Y4Se3S (Pm-3m) / hybrid DFT (HSE06) (remark: doubtful: the k-mesh, or the interpolation on it, may be too coarse) / electronic DOS in a window of about ±0.2 eV centered on the Fermi energy 0.557 states/eV per atom
TiIrGe (titanium iridium germanide) (P-6m2) / hybrid DFT (HSE06) / electronic DOS in a window of about ±0.2 eV centered on the Fermi energy 0.521 states/eV per atom / average Fermi velocity 5.397 10⁵ m/s